Computed values

| Compound | System | Theory | Remark | Result |
|---|---|---|---|---|
| non-crystalline Si$_{3}$N$_{4}$ with 4.3 surface NH$_{2}$ and 4.3 surface NH per square nanometer | reaction N-H* + Hf(NMe2)4 → N-Hf(NMe2)3* + HNMe2 (Hf(NMe2)4 = tetrakis(dimethylamido)hafnium) at a full inhibitor layer of pivalic acid (bound by tBuCOOH + NH2* → C5H9O2* + NH3; 3.4 per nm²), cell footprint 1.16 nm² | r2SCAN+rVV10 | not checked against measurements; from a constrained structure, not a true saddle; its edge-sharing tetrahedra may be unusually reactive; one patch of a glass that a learned potential made; the slab has a lower form | apparent barrier (transition state vs. separated reactants) 8.52 eV; activation barrier from the adsorbed state 9.17 eV; ΔE$_{TS}$, inhibited minus uninhibited surface, each at its best site 9.43 eV |
| amorphous Al2O3 with 7.2 OH per nm² | reaction O-H* + MoCl5 → O-MoCl4* + HCl at a full inhibitor layer of butyl(dimethylamino)dimethylsilane (bound by SiMe2(nBu)(NMe2) + H* → SiC6H15* + C2H7N; 2.7 per nm²), less one molecule per cell,, 1.11 nm² cell | HSE06-D3(BJ)//r2SCAN+rVV10 | not checked against measurements; an unconfirmed saddle; one patch of a glass that a learned potential made; the reference layer relaxed to a lower form; the slab has a lower form | apparent barrier (transition state vs. separated reactants) -0.21 eV; activation barrier from the adsorbed state 1.11 eV; ΔE$_{TS}$, inhibited minus uninhibited surface, each at its best site 1.24 eV |
| bare W(110) slab | reaction MoCl5 → MoCl4* + Cl* at a full inhibitor layer of trimethoxy(phenyl)silane (bound by SiPh(OMe)3 → SiC9H13O3* + ½ H2; 1.3 per nm²), less one molecule per cell,, cell footprint 1.48 nm² | optB88-vdW//r2SCAN+rVV10 | not checked against measurements; an unconfirmed saddle | apparent barrier (transition state vs. separated reactants) -6.07 eV; activation barrier from the adsorbed state 0.12 eV; ΔE$_{TS}$, inhibited minus uninhibited surface, each at its best site -0.07 eV |
| amorphous SiO2 with 4.1 OH per nm² | reaction O-H* + AlMe2(OiPr) → O-AlMe(OiPr)* + CH4 (AlMe2(OiPr) = isopropoxodimethylaluminium) at a full inhibitor layer of bis(dimethylamino)dimethylsilane (bound by SiMe2(NMe2)2 + H* → SiC4H12N* + C2H7N; 2.1 per nm²), 1.45 nm² cell | optB88-vdW//r2SCAN+rVV10 | not checked against measurements; one patch of a glass that a learned potential made; the slab has a lower form | apparent barrier (transition state vs. separated reactants) -0.26 eV; activation barrier from the adsorbed state 1.20 eV; ΔE$_{TS}$, inhibited minus uninhibited surface, each at its best site 0.88 eV; reaction energy to the adsorbed products, relative to the separated reactants -1.87 eV; ΔE, separated reactants → separated products -1.88 eV |
| native-oxide model for ruthenium consisting of a disordered RuO$_{2}$ layer on Ru(0001) with 3.8 OH per square nanometre | reaction Ru(EtCp)2 → C14H17Ru* + H* (by C-H scission, on the surface's metal atoms; Ru(EtCp)2 = bis(ethylcyclopentadienyl)ruthenium) at a full inhibitor layer of (dimethylamino)trimethylsilane (bound by SiMe3(NMe2) + H* → SiC3H9* + C2H7N; 2.5 per nm²), less one molecule per cell,, cell footprint 1.57 nm² | rev-vdW-DF2//r2SCAN+rVV10 | not checked against measurements; from a constrained structure, not a true saddle; its electronic state is in doubt; one patch of a glass that a learned potential made | apparent barrier (transition state vs. separated reactants) 0.18 eV; activation barrier from the adsorbed state 0.94 eV; ΔE$_{TS}$, inhibited minus uninhibited surface, each at its best site -0.01 eV |
| bare Pt(111) slab | reaction Hf(NMe2)4 → Hf(NMe2)3* + NMe2* (Hf(NMe2)4 = tetrakis(dimethylamido)hafnium) at a full inhibitor layer of acetylacetone (enol) (bound by Hacac → C5H7O2* + ½ H2; 2.4 per nm²), cell footprint 1.67 nm² | optB88-vdW//r2SCAN+rVV10 | not checked against measurements; from a constrained structure, not a true saddle; other bonds change too; the inhibitors move aside, over an unknown barrier | apparent barrier (transition state vs. separated reactants) 0.53 eV; activation barrier from the adsorbed state 1.56 eV; ΔE$_{TS}$, inhibited minus uninhibited surface, each at its best site 3.20 eV |
| TiO$_{2}$ (amorphous) | reaction Ti-O + HF → Ti-F + H-O of one molecule with one Ti-O bond, local geometry of one site selected for a low transition state: Ti–O 1.78 Å, Ti–O–Ti 131°, 5 O nearest neighbours at the attacked Ti, 2 Ti at the leaving O | r2SCAN on r2SCAN+rVV10 geometries | barely checked against measurements; a learned potential made the glass; other bonds change too; probably about 0.2 eV too low, to judge by coupled cluster on molecules; the search is unsure in glasses with a metal; the attacked bond doesn't fully break; the energy may include a settling of the glass | transition state energy E$_{TS}$ (referenced to the free gas and pristine glass) 0.00 eV |
| bare Ru(0001) slab | reaction [C6H13S]* + HfCl4 → Cl* + [C6H13S]HfCl3* at a full inhibitor layer of hexanethiol (bound by HexSH → C6H13S* + ½ H2; 5.7 per nm²), less one molecule per cell,, cell footprint 1.57 nm² | r2SCAN+rVV10 | not checked against measurements; the top may be a constrained point on the way into the layer | apparent barrier (transition state vs. separated reactants) 0.32 eV |
| clean TiN (100) facet | reaction [C4H9S]* + RuCp2 → C5H5* + [C4H9S]Ru(C5H5) (RuCp2 = bis(cyclopentadienyl)ruthenium) at a full inhibitor layer of butanethiol (bound by BuSH → C4H9S* + ½ H2; 5.6 per nm²), cell footprint 1.78 nm² | r2SCAN+rVV10 | not checked against measurements; from a constrained structure, not a true saddle; the reference layer relaxed to a lower form | apparent barrier (transition state vs. separated reactants) 6.64 eV; activation barrier from the adsorbed state 7.09 eV |
| a-HfO$_{2}$ with a surface OH coverage of 6.7 per nm² | reaction O-H* + HfCp2Cl2 → O-Hf(C5H5)Cl2* + CpH (HfCp2Cl2 = dichlorobis(cyclopentadienyl)hafnium) at a full inhibitor layer of aniline (bound by aniline + OH* → C6H6N* + H2O; 4.2 per nm²), less one molecule per cell,, cell footprint 1.19 nm² | r2SCAN+rVV10 | not checked against measurements; from a constrained structure, not a true saddle; one patch of a glass that a learned potential made | apparent barrier (transition state vs. separated reactants) 1.52 eV; activation barrier from the adsorbed state 2.43 eV; ΔE$_{TS}$, inhibited minus uninhibited surface, each at its best site 2.23 eV |
| OSG (SiCOH) with two methyl groups per three Si atoms (modeled as Si$_{27}$C$_{18}$O$_{45}$H$_{54}$) | reaction Si-O + H2S → Si-SH + H-O of one molecule with one Si-O bond, local geometry of one site selected for a low transition state: Si–O 1.63 Å, Si–O–Si 126°, 4 O nearest neighbours at the attacked Si, 2 Si at the leaving O | r2SCAN on r2SCAN+rVV10 geometries | barely checked against measurements; the glass is a bond-switching model; probably about 0.2 eV too low, to judge by coupled cluster on molecules | transition state energy E$_{TS}$ (referenced to the free gas and pristine glass) 1.70 eV; E$_{act}$ with respect to the molecule's most favorable state next to the bond 1.78 eV |
| a-InGaZnO$_{4}$ with a surface OH coverage of 6.9 per nm² | reaction [C4H9S]* + Ru(tmm)(CO)3 → [C4H9S]Ru(tmm)(CO)2* + CO (Ru(tmm)(CO)3 = tricarbonyl(trimethylenemethane)ruthenium) at a full inhibitor layer of butanethiol (bound by BuSH + OH* → C4H9S* + H2O; 5.2 per nm²), cell footprint 1.16 nm² | r2SCAN+rVV10 | not checked against measurements; a higher saddle may lie on the way; from a constrained structure, not a true saddle; one patch of a glass that a learned potential made; the slab has a lower form | apparent barrier (transition state vs. separated reactants) 2.38 eV; activation barrier from the adsorbed state 2.92 eV |
| amorphous WO$_{3}$ slab with a surface OH density of 4.1 per nm², modeling the native oxide on tungsten | reaction MoCl5 → MoCl4* + Cl* at a full inhibitor layer of butanethiol (bound by BuSH + OH* → C4H9S* + H2O; 4.1 per nm²), cell footprint 1.46 nm² | rev-vdW-DF2//r2SCAN+rVV10 | not checked against measurements; from a constrained structure, not a true saddle; one patch of a glass that a learned potential made | apparent barrier (transition state vs. separated reactants) -0.63 eV; ΔE$_{TS}$, inhibited minus uninhibited surface, each at its best site -0.08 eV |
| bare Mo(110) slab | reaction SiH3(NiPr2) → SiH2(NiPr2)* + H* (SiH3(NiPr2) = (diisopropylamino)silane) at a full inhibitor layer of aniline (bound by aniline → C6H6N* + ½ H2; 2.6 per nm²), less one molecule per cell,, cell footprint 1.54 nm² | r2SCAN+rVV10 | not checked against measurements; from a constrained structure, not a true saddle; the true top may be higher | apparent barrier (transition state vs. separated reactants) -3.38 eV; activation barrier from the adsorbed state 0.19 eV |
| Si(110) covered by a monolayer of hydrogen (one atom bound to each uppermost Si) | reaction Si-H* + SnCl4 → Si-Cl* + SnHCl3, cell footprint 1.25 nm² | HSE06-D3(BJ)//r2SCAN+rVV10 with a CCSD(T) cluster correction | r2SCAN+rVV10 missed its lab check on barriers | apparent barrier (transition state vs. separated reactants) 1.19 eV |
| a-Ta$_{2}$O$_{5}$ with a surface OH coverage of 4.7 per nm² | reaction O-H* + HfCl4 → O-HfCl3* + HCl at a full inhibitor layer of bis(dimethylamino)dimethylsilane (bound by SiMe2(NMe2)2 + H* → SiC4H12N* + C2H7N; 3.1 per nm²), cell footprint 1.27 nm² | HSE06-D3(BJ)//r2SCAN+rVV10 | not checked against measurements; an unconfirmed saddle; one patch of a glass that a learned potential made; the slab has a lower form | apparent barrier (transition state vs. separated reactants) 0.80 eV; activation barrier from the adsorbed state 1.33 eV; ΔE$_{TS}$, inhibited minus uninhibited surface, each at its best site 2.36 eV |
| bare Cu(111) | reaction AlMe3 → C3H8Al* + H* (by C-H scission; AlMe3 = trimethylaluminium) at a full inhibitor layer of butanethiol (bound by BuSH → C4H9S* + ½ H2; 6.1 per nm²), less one molecule per cell,, 1.48 nm² cell | r2SCAN+rVV10 | not checked against measurements; an unconfirmed saddle | apparent barrier (transition state vs. separated reactants) 0.59 eV; activation barrier from the adsorbed state 1.14 eV; ΔE$_{TS}$, inhibited minus uninhibited surface, each at its best site 0.68 eV |
| Si$_{30}$C$_{10}$O$_{55}$H$_{30}$ model of organosilicate glass (SiCOH) with a methyl-to-silicon ratio of 1:3 | reaction Si-O + HCl → Si-Cl + H-O of one molecule with one Si-O bond, attack on Si bonded to 3 O and 1 C, cleaving one typical 1.63 Å bond to O that bridges 2 Si at 144° | r2SCAN+rVV10 | barely checked against measurements; the glass is a bond-switching model; probably about 0.2 eV too low, to judge by coupled cluster on molecules; the highest of 2 saddles | transition state energy E$_{TS}$ (referenced to the free gas and pristine glass) 1.66 eV; E$_{act}$ with respect to the molecule's most favorable state next to the bond 1.37 eV |